With harmonic transition-state theory on RPBE//rev-vdW-DF2, we obtain for the reaction Ti(CH3CH(CH3)O)4* + H* → Ti(CH3CH(CH3)O)3* + CH3CH(CH3)OH* on Si-terminated C49-TiSi2(021) (axes a < c < b) (remark: the saddle is only one stage's, and another may be higher; a lower path, on which other bonds change too, may exist; DFT didn't follow the whole path) a log10 of the forward rate constant in s⁻¹ (200 °C, per site at unit coverages) of -7.4, a log10 of the forward rate constant in s⁻¹ (300 °C, per site at unit coverages) of -3.7, a log10 of the forward rate constant in s⁻¹ (400 °C, per site at unit coverages) of -1.1 and a log10 of the backward rate constant in s⁻¹ (300 °C, per site at unit coverages) of -1.6.
Calculations on the elementary step CH3C(CH)CH2* + O* → CH3C(CH)CH* + OH* on Mo(321) with harmonic transition-state theory on RPBE//rev-vdW-DF2 yield a log10 of the forward rate constant in s⁻¹ (200 °C, per site at unit coverages) of 0.2, a log10 of the forward rate constant in s⁻¹ (300 °C, per site at unit coverages) of 2.4, a log10 of the forward rate constant in s⁻¹ (400 °C, per site at unit coverages) of 4.0 and a log10 of the backward rate constant in s⁻¹ (300 °C, per site at unit coverages) of 2.7.
With harmonic transition-state theory on r2SCAN+rVV10//rev-vdW-DF2, we obtain for detachment of CH3C(O)CHC(CH2)O from the Ru adatom of Ru(CH3C(O)CHC(CH2)O)* on Ru(0001), with CH3C(O)CHC(CH2)O remaining on the surface (remark: the same calculation in rev-vdW-DF2 missed its lab check on barriers) a log10 of the forward rate constant in s⁻¹ (200 °C) of 7.1, a log10 of the forward rate constant in s⁻¹ (300 °C) of 8.0, a log10 of the forward rate constant in s⁻¹ (400 °C) of 8.7 and a log10 of the backward rate constant in s⁻¹ (300 °C, per site at unit coverages) of 7.8.
With harmonic transition-state theory on r2SCAN+rVV10//rev-vdW-DF2, we obtain for SiCl2N(CH3)2* → N(CH3)2* + SiCl2* on Si-terminated PtSi(011) (b < a < c) (remark: the same calculation in rev-vdW-DF2 missed its lab check on barriers) a log10 of the forward rate constant in s⁻¹ (200 °C) of 4.1, a log10 of the forward rate constant in s⁻¹ (300 °C) of 5.8, a log10 of the forward rate constant in s⁻¹ (400 °C) of 6.9 and a log10 of the backward rate constant in s⁻¹ (300 °C, per site at unit coverages) of 5.4.